DFT results

With r²SCAN, we obtain for rock-salt BaS a lattice constant a of 6.422 Å, a crystal density of 4.249 g/cm^3, a ⟨d_NN⟩ of 3.211 Å, a min. Ba–1NN distance of 3.211 Å and a distance from Ba to its farthest first-shell neighbor of 3.211 Å. In experiments on BaS (Fm-3m), a = 6.38 Å (cF8) and the density is 4.25 g/cm³.